DFT results

compound  symmetry  functional  result
ordered Ga0.5Al0.5BAs2  Pmm2, No. 25  PBEsol  density 4.740 g/cm³; mean distance to the nearest neighbour 2.268 Å; lattice constant a 3.440 Å; lattice constant b 4.878 Å; lattice constant c 8.727 Å; mean distance from the As site to its first shell of neighbours 2.382 Å
ordered Ge1.5Sn1.5N4  C2, No. 5  PBEsol  density 6.308 g/cm³; mean distance to the nearest neighbour 1.889 Å; lattice constant a 9.977 Å; lattice constant b 7.177 Å; lattice constant c 6.974 Å; β of the conventional cell 133.7 °